| crystal | symmetry | case | method | r_min(O–Al), charge state q = +1 [angstrom] | r_min(O–Al), charge state q = 0 [angstrom] | r_min(O–Al), charge state q = -2 [angstrom] |
|---|---|---|---|---|---|---|
| ordered AlSb0.75As0.25 | P-43m | O in an interstitial position, atomically ordered alloy | HSE06 | 1.80 | 1.78 | 1.86 |